Computed values

Hf2ZrMn9 [R-3m, no. 166] by DFT-r2SCAN => calculated band-gap energy (incl. SOC) 0.00 eV
LaNi2GeSb [P4/nmm, no. 129] by DFT-HSE06 => calculated band-gap energy (incl. SOC) 0.00 eV
NbV4W [F-43m, no. 216] by DFT-r2SCAN => calculated band-gap energy (incl. SOC) 0.00 eV
CaPb2As2 [R-3m, no. 166] by DFT-HSE06 => calculated band-gap energy (incl. SOC) 0.08 eV
Pd12Pt3Cu [P4/mmm, no. 123] by DFT-r2SCAN => calculated band-gap energy (incl. SOC) 0.00 eV
MnAuTe4 [C2/m, no. 12] by r2SCAN+rVV10 => calculated band-gap energy (incl. SOC) 0.00 eV
MgAu2Zn2 [I4/mmm, no. 139] by DFT-r2SCAN => calculated band-gap energy (incl. SOC) 0.00 eV
PbMn5Cl12 [C2/m] by DFT-HSE06 => calculated band-gap energy (incl. SOC) 4.42 eV
Ac2H5 [I41/amd, no. 141] by DFT-HSE06 => calculated band-gap energy (incl. SOC) 0.00 eV
Mn2TiSn [P4/mmm, no. 123] by DFT-r2SCAN => calculated band-gap energy (incl. SOC) 0.00 eV
CrPd3Pt4 [I4/mmm, no. 139] by DFT-r2SCAN => calculated band-gap energy (incl. SOC) 0.00 eV
KTa2Te4 [C2/m, no. 12] by r2SCAN+rVV10 => calculated band-gap energy (incl. SOC) 0.00 eV
Sr2Ag2Sn3 [C2/m, no. 12] by DFT-r2SCAN => calculated band-gap energy (incl. SOC) 0.00 eV
AuSbAs2 [C2/m, no. 12] by DFT-HSE06 => calculated band-gap energy (incl. SOC) 0.00 eV
MnAu12Zn3 [P-6m2] by DFT-r2SCAN => calculated band-gap energy (incl. SOC) 0.00 eV
Bi4As3 [R-3m, no. 166] by r2SCAN+rVV10 => calculated band-gap energy (incl. SOC) 0.00 eV